Simulation summary

| compound | symmetry | functional | intrinsic resistivity at 300 K [μΩ·cm] |
|---|---|---|---|
| HfRh2Pd | P4/mmm | PBEsol | 12.5 |